Simulation summary

an optimally tuned hybrid with spin-orbit coupling predicts that ordered Ba0.5Ca0.5O2 (P-1, #2) has a calculated bandgap of 6.34 eV.

r2SCAN predicts that O4SnSr3 (I-43m, #217) has an E_f of -2.60 eV atom⁻¹.

r2SCAN gives Ba2CuTe4 (P-4m2, #115) (wavelength: 633, thickness: 10) a polarised reflectance contrast ΔR at 633 nm of 38 points and a redness minus yellowness (a* − b*) of 21.

r2SCAN gives Ti4V4Fe15Si9 (F-43m) a density of 6.73 g/cm^3, a decomposition energy (negative if stable) of 91 meV atom⁻¹, a cohesive energy (E_coh) of 5.03 eV atom⁻¹ and a density of states at the Fermi level of 0.34 per eV per atom.

r²SCAN+rVV10 with independent particles and HSE06's gap predicts that Mo16S31 (R3m, #160) (gap: HSE06, wavelength: 589, thickness: 500) has a spread in the absorption edge across light polarizations of 0.58 eV, an absorption coefficient at 589 nm of 4.43 per μm, a maximum theoretical power conversion efficiency (PCE) of a solar absorber layer 500 nm thick of 27.2 % and a high-frequency dielectric constant ε∞ in the independent-particle approximation of 12.26.

r2SCAN gives NTb2Y (P-3m1, #164) an incompressibility of 65 GPa.

r2SCAN predicts that CeCo3CuFe (P-6m2, #187) has an average volume per atom of 14.2 Å3/atom.

r2SCAN predicts that BNSc3 (Cmcm, #63) (remark: the magnetic order is undecided) has a magnetic moment of 0.07 Bohr magnetons per atom.